Computed values

When Cl on O's site next to Y on Zr's site in monoclinic ZrO2 [P21/c] (charge 0, on the O site with 3 Zr at 2.05 to 2.16 Å, atom: Zr with 6 O at 2.05 to 2.28 Å and 1 Cl at 2.44 Å, 2.4 Å from the defect) is calculated with HSE06 ΔSCF on r²SCAN geometries (remark: such values missed their lab check, which had only other elements), the core-level Zr 3d binding-energy shift (relative to the perfect crystal) is 0.04 eV.

We ran harmonic transition-state theory on RPBE//rev-vdW-DF2 on the reaction Ru(cod)(CO)3* → Ru(cyclo[CCH2CH2CHCHCH2CH2CH])(CO)3* + H* on Ru(0001) precovered with 7.5 CO per nm² (1.59 nm² cell, cod: 1,5-cyclooctadiene) (remark: a ligand is bound by another atom than usual; may be too fast, as any rise to the separated fragments isn't counted; the reactant is unbound in this method, so this means little) and found that its log10 of the forward rate constant in s⁻¹ (200 °C) is 4.0, its log10 of the forward rate constant in s⁻¹ (300 °C) is 5.5 and its log10 of the forward rate constant in s⁻¹ (400 °C) is 6.5.

We ran PBEsol ΔSCF on r²SCAN+rVV10 geometries on a surface Hf atom (bonded to 6 O, and to O of the adsorbate; 1.1 Å below the adsorbate-free surface's top heavy atom) beside intact adsorbed acetylacetone (enol) on hydroxylated (001) face of monoclinic-phase HfO2 bearing 7.6 bridging OH groups per square nanometer (coverage 0.95 per nm²) (remark: its lab check passed, but had no case like this; at best metastable, as a reacted form is lower; less sure for a transition metal in a compound) and found that its core-level Hf 4f7/2 binding-energy shift (relative to the substrate's own line) is 0.02 eV.

We ran r²SCAN with half a core hole on an O atom (neighbours In at 2.11 Å (which has 6 O), In at 2.16 Å (6 O), Zn at 2.27 Å (5 O), In at 2.32 Å (6 O)) in amorphous In-Ga-Zn oxide (In:Ga:Zn = 3:2:1) (defect-free, quenched sample 3, 1 eV broadening, energy scale calibrated to ZnO's measured peak) (remark: not checked against measurements; a learned potential made the glass) and found that its peak cross-section of the O K-edge absorption (1st of 3 peaks) is 1.23 Mb, its peak cross-section of the O K-edge absorption (2nd of 3 peaks) is 0.92 Mb and its peak cross-section of the O K-edge absorption (3rd of 3 peaks) is 0.32 Mb.

We ran HSE06 on r²SCAN+rVV10 geometries on Zn/W co-substituted ZrO2 (monoclinic, P21/c) with cation fractions of 6.25% and 6.25%, respectively (stress-free, one quasi-random Zr28Zn2W2O64 cell) (remark: not checked against measurements) and found that its energy relative to the polar Pca21 phase is -54.7 meV per formula unit.

We ran harmonic transition-state theory on RPBE//rev-vdW-DF2 on PH3* → PH2* + H* on the Si-terminated Mo5Si3(110) surface and found that its log10 of the forward rate constant in s⁻¹ (200 °C) is 12.8, its log10 of the forward rate constant in s⁻¹ (300 °C) is 12.9, its log10 of the forward rate constant in s⁻¹ (400 °C) is 12.9, its log10 of the backward rate constant in s⁻¹ (300 °C, per site at unit coverages) is 4.4 and its log10 of the reaction probability per collision from the gas (300 °C) is 0.0.

We ran HSE06 on r²SCAN geometries on the recoil ejection of Cl from the surface of α-quartz SiO2(0001) with 9.7 geminal silanols per nm², then modified (added HCl: 4.2 per nm²) (kick along the outward normal to the Cl atom, which has no covalent bonds to the surface and lies 1.03 Å below the highest atom, 1.44 nm² cell at 0 K) (remark: not checked against measurements; it's an ion on the surface but leaves neutral, so this includes moving an electron) and found that its frozen-atom removal energy (to take neutral Cl far away with every atom frozen) is 5.63 eV.

When a suspended (001)-oriented film, 1.43 nm in thickness, of Al3Ru2 [I4/mmm, tetragonal] (10 atomic layers, both faces Al-terminated and cut 1.26 Å above the next Ru layer, 300 K, current along [010]) is calculated with PBEsol on rescaled r²SCAN geometries (remark: not checked against measurements), the ballistic conductance per width (Fermi level shifted by -0.2 eV) is 10.3 G₀/nm, the ballistic conductance per width (Fermi level shifted by -0.1 eV) is 9.58 G₀/nm, the ballistic conductance per width (Fermi level shifted by +0.1 eV) is 8.63 G₀/nm and the ballistic conductance per width (Fermi level shifted by +0.2 eV) is 8.17 G₀/nm.

When a Ga atom (bonded to 4 O; 3.94 Å from the defect) at an O vacancy holding one H (charge +1; as H on metal; the missing O was bonded to 1 In and 2 Ga; nearest metals Ga at 1.8 Å, Ga at 2.0 Å, In at 2.6 Å, In at 3.3 Å and In at 3.3 Å) in amorphous In-Ga-O with In:Ga = 2:1 is calculated with r2SCAN (remark: such values missed their lab check; a learned potential made the glass), the quadrupole coupling C_Q of ⁷¹Ga is 28.8 MHz and the field-gradient asymmetry η is 0.59.

When Ge-doped InAlP2 (P-4m2, 3.12% of In sites substituted, 3.4×10²⁰ cm⁻³) (ordered alloy, periodic array of neutral dopants, at the undoped r2SCAN lattice, no spin-orbit coupling) is calculated with r2SCAN (remark: not checked against measurements), the magnetic moment per dopant is 0.70 μB, the magnetic moment on Ge is 0.11 μB and the magnetic moment on Ge's neighbors is 0.20 μB.

We ran ωB97M-V/SMD//B3LYP-D4 on the fourth transition state (TS4) of OH⁻ attack on the Si-O bond of the SiO2 model cluster SiF3-OSiH3 in water (6 further explicit waters, etchant at 1 mol/L, associative path; at this point: H transfer) and found that its Si-O Wiberg bond order (bond to the leaving group) is 0.42, its intrinsic atomic orbital charge on the central Si is 1.92 e and its intrinsic atomic orbital charge on the leaving O is -0.91 e.

We ran PBEsol on HSE06 geometries on vanadium at an interstitial site in zinc-blende Si0.5Ge0.5 (an ordered alloy, charge 0, spin 1/2, about C3v symmetry, nucleus: Ge with 4 Si at 2.38 to 2.40 Å, 4.91 Å from the atom with the most spin) (remark: the ground state is unsure) and found that its net spin on the atom (in its Voronoi cell) is 0.028 electrons.

When sodium on the magnesium site in periclase (MgO) (charge 0, spin 1/2, about Cs symmetry, nucleus: Mg with 6 O at 2.02 to 2.13 Å, 2.13 Å from the atom with the most spin) is calculated with HSE06 (remark: HSE06, which gave the structure, may spread the hole too far; its structure isn't quite that of the measured centre), the quadrupole coupling eQVzz/h of ²⁵Mg is 2.46 MHz, the field-gradient asymmetry η is 0.04, the net spin on the atom (in its Voronoi cell) is 0.002 electrons, the net s spin on the atom (in its PAW sphere) is -0.003 electrons and the net d spin on the atom (in its PAW sphere) is 0.002 electrons.

We ran r²SCAN+rVV10 on the reaction Si-N + HBr → Si-Br + H-N of one molecule with one Si-N bond in amorphous SiOCN with 11% H (modelled as Si40O40N18C10H14) (at one 1.78 Å bond picked as typical, with the attacked Si bonded to 1 O, 2 N and 1 C, and the leaving N to 3 Si at angles of 109° and 126° to the bond, in the product) (remark: the glass is a bond-switching model; the attacked bond doesn't fully break) and found that its Bader charge of the attacked Si is 2.94 e, its Bader charge of the leaving N is -2.02 e, its Bader charge of the molecule's Br is -0.67 e and its Bader charge of the transferred H is 0.46 e.

We ran r2SCAN on scandium on the silicon site in 3C-CSi (net spin 1 μB at charge 0 and 0 μB at charge -1) (remark: such values missed their lab check) and found that its effective phonon energy (charge 0, along the 0/-1 configuration coordinate) is 42 meV, its relaxation energy (charge -1, from the geometry of charge 0) is 0.41 eV, its Huang Rhys factor (charge -1, from the geometry of charge 0) is 7.5, its effective phonon energy (charge -1, along the 0/-1 configuration coordinate) is 48 meV and its emission width at 0 K (electron capture at charge 0) is 0.39 eV.

When copper on the aluminum site in rhombohedral AlLaO3 [R-3c, rhombohedral] (net spin 1 μB at charge -1 and 0 μB at charge -2) is calculated with HSE06 + one-dimensional multiphonon theory (remark: such values missed their lab check badly, and real capture can be far faster), the direct multiphonon capture cross-section at 300 K (electron capture at charge -1) is 9.8e-17 cm², the direct multiphonon capture cross-section at 150 K (electron capture at charge -1) is 7e-17 cm², the direct multiphonon capture cross-section at 450 K (electron capture at charge -1) is 1e-16 cm², the direct multiphonon capture coefficient at 300 K (electron capture at charge -1) is 1.5e-09 cm³/s and the activation energy of the capture cross-section near 300 K (electron capture at charge -1) is 0.01 eV.